Computed values

With rev-vdW-DF2//r²SCAN+rVV10, we obtain for the reaction O-H* + SnCl4 → O-SnCl3* + HCl on dehydrated a-SiO2 (1.4 free OH nm⁻², strained and exposed Si) (1.45 nm² periodic slab model) (remark: r2SCAN+rVV10 missed its lab check on barriers; one patch of a glass that a learned potential made; the slab has a lower form) an activation barrier (from the adsorbed state) of 0.93 eV and a transition-state energy (relative to the separated reactants) of 0.24 eV. Calculations on the reaction HCOOH → O2CH* + H* (by O-H scission, opening one of the surface's Si-N bonds) on amorphous Si3N4 with 4.3 NH2 and 4.3 NH per 100 Å² of surface (1.16 nm² periodic slab model) with HSE06-D3(BJ)//r²SCAN+rVV10 (remark: r2SCAN+rVV10 missed its lab check on barriers; its edge-sharing tetrahedra may be unusually reactive; one patch of a glass that a learned potential made; the saddle may be that of another motion; the slab has a lower form) yield an activation barrier (from the adsorbed state) of 0.43 eV, a transition-state energy (relative to the separated reactants) of -0.60 eV and a largest barrier from a minimum on the path itself of 0.41 eV. With rev-vdW-DF2//r²SCAN+rVV10, we obtain for the reaction SiH4(g) + H* → SiH3* + H2(g) (exchange with a surface group; the molecule's Si atom gives one of its own H atoms to the leaving group, and takes the surface's) at a surface Si atom on H-covered Si0.5Ge0.5(001) 2×1 surface, epitaxially strained by −2.0% to match Si (2.36 nm² simulation cell) (remark: not checked against measurements; one random arrangement of the alloy) an activation barrier (from the adsorbed state) of 2.28 eV, a transition-state energy (relative to the separated reactants) of 2.08 eV, a reverse barrier (from the adsorbed products) of 2.33 eV and an overall barrier (largest rise from any state to a later one, desorption included) of 2.28 eV. Calculations on the reaction SiH3Cl(g) → SiH3* + Cl* (dissociative adsorption) at the two atoms of the upper terrace's last dimer (bare Si and bare Si) on Si(001)-(2×1) with SB steps having rebonded edges and H passivation away from the reaction site (4.73 nm² simulation cell) with rev-vdW-DF2//r²SCAN+rVV10 (remark: r2SCAN+rVV10 missed its lab check on barriers) yield an activation barrier (from the adsorbed state) of 0.16 eV, a transition-state energy (relative to the separated reactants) of -0.15 eV, a reverse barrier of 2.04 eV and an overall barrier (largest rise from any state to a later one) of 0.16 eV.